{"compound": "adsorbed nitrogen atoms on the Al/Cu-terminated η2-CuAl(001) surface, indexed with b < c < a", "system": "surface cell area 1.23 nm²", "method": "RPBE//rev-vdW-DF2", "remark": "not checked against measurements; the surface itself rearranges; at best metastable in rev-vdW-DF2", "mean formation energy per adsorbate (11.4 per nm², against N2(g)) [eV]": -0.09, "mean formation energy per adsorbate (12.2 per nm², against N2(g)) [eV]": 0.02}
{"compound": "adlayer of EtCp on Co/Si-terminated CoSi₂(110)", "system": "surface cell area 1.21 nm²", "method": "rev-vdW-DF2", "remark": "not checked against measurements; lies above a mixture of thinner and denser layers in rev-vdW-DF2", "mean formation energy per adsorbate (4.1 per nm², against CH4(g) and H2(g)) [eV]": 6.71}
{"compound": "adlayer of ZrCp on Al-terminated D023-ZrAl3(110)", "system": "surface cell area 2.45 nm²", "method": "rev-vdW-DF2", "remark": "not checked against measurements", "mean formation energy per adsorbate (3.7 per nm², against Zr(s), CH4(g) and H2(g)) [eV]": 3.83, "mean formation energy per adsorbate (4.1 per nm², against Zr(s), CH4(g) and H2(g)) [eV]": 4.02}
{"compound": "an adlayer of atomic C on Al-terminated Ni2Al3(10-11)", "system": "1.21 nm² cell", "method": "r2SCAN+rVV10//rev-vdW-DF2", "remark": "not checked against measurements", "mean formation energy per adsorbate (0.8 per nm², against CH4(g) and H2(g)) [eV]": 1.06, "mean formation energy per adsorbate (4.1 per nm², against CH4(g) and H2(g)) [eV]": 1.55}
{"compound": "adlayer of acac on Pt(111)", "system": "1.29 nm² cell, acac: acetylacetonate", "method": "rev-vdW-DF2", "remark": "not checked against measurements", "mean formation energy per adsorbate (0.8 per nm², against CH4(g), H2O(g) and H2(g)) [eV]": 4.84, "mean formation energy per adsorbate (1.6 per nm², against CH4(g), H2O(g) and H2(g)) [eV]": 4.83, "mean formation energy per adsorbate (2.3 per nm², against CH4(g), H2O(g) and H2(g)) [eV]": 4.85, "mean formation energy per adsorbate (3.1 per nm², against CH4(g), H2O(g) and H2(g)) [eV]": 5.13, "mean formation energy per adsorbate (4.7 per nm², against CH4(g), H2O(g) and H2(g)) [eV]": 5.56}
{"compound": "SiCl adlayer on the Si/Ti-terminated Ti₅Si₃(0001) surface", "system": "surface cell area 1.44 nm²", "method": "optB88-vdW//rev-vdW-DF2", "remark": "not checked against measurements; at best metastable in rev-vdW-DF2; the program warned about an electronic state", "mean formation energy per adsorbate (5.6 per nm², against SiH4(g), HCl(g) and H2(g)) [eV]": -1.52}
{"compound": "an adlayer of Me-amd on Al-terminated NiAl(100)", "system": "1.49 nm² cell, Me-amd: N,N'-dimethylacetamidinate", "method": "optB88-vdW//rev-vdW-DF2", "remark": "not checked against measurements", "mean formation energy per adsorbate (0.7 per nm², against CH4(g), NH3(g) and H2(g)) [eV]": 1.40, "mean formation energy per adsorbate (1.3 per nm², against CH4(g), NH3(g) and H2(g)) [eV]": 1.44, "mean formation energy per adsorbate (2.0 per nm², against CH4(g), NH3(g) and H2(g)) [eV]": 1.49, "mean formation energy per adsorbate (2.7 per nm², against CH4(g), NH3(g) and H2(g)) [eV]": 1.52, "mean formation energy per adsorbate (3.3 per nm², against CH4(g), NH3(g) and H2(g)) [eV]": 1.78, "mean formation energy per adsorbate (4.0 per nm², against CH4(g), NH3(g) and H2(g)) [eV]": 2.30}
{"compound": "an adlayer of Me-amd on Al/Cu-terminated θ-CuAl2(101)", "system": "1.88 nm² cell, Me-amd: N,N'-dimethylacetamidinate", "method": "RPBE//rev-vdW-DF2", "remark": "not checked against measurements; the surface itself rearranges; may be far too high, as forms that rebuild the surface were set aside", "mean formation energy per adsorbate (4.8 per nm², against CH4(g), NH3(g) and H2(g)) [eV]": 6.79}